1. PdIn [Pm-3m], Mg substituting for In, 1 in 16: vdW-DF2 electronic density of states near the Fermi level (within about 0.4 eV) 0.402 states/eV per atom
2. ordered Cd0.5Hg0.5S, thin (100)-oriented layer, about 10 Å thick ({110} on the underlying cubic axes): sX-LDA E_vac − E_CBM 4.76 eV